Computed values

1. AgI in Fm$\bar{3}$m, no. 225: the relaxation of a second structure type (r2SCAN+rVV10) computed Kohn–Sham gap change on transformation to the zincblende phase 0.67 eV, volumetric change ΔV/V on adopting the sphalerite (B3) structure 23.8 %
2. AlHfF$_7$ in P$\bar{1}$, no. 2: r2SCAN+rVV10 ρ 5.51 g cm⁻³, cohesive energy 5.86 eV atom⁻¹
3. Cu2MnAl Heusler alloy in Fm-3m, (211) surface: r²SCAN surface energy γ 1.8 J/m^2
4. CsCuTe$_3$ in C2/c, no. 15: r2SCAN+rVV10 mean atomic volume 35 A^3/atom
5. LaCo2AlO5 in P1: r2SCAN+U mean atomic volume 11 A^3/atom
6. Cu$_2$CrO$_5$ in I4$_1$/a, no. 88: r2SCAN+U computed E$_{gap}$ 1.4 eV
7. Ba$_3$Mn$_2$As$_2$Te$_2$ in Pnma, no. 62: r2SCAN+rVV10 mean atomic volume 31 A^3/atom
8. Ti2NiGe2 in Pm: r²SCAN formation energy per atom -0.6 eV atom⁻¹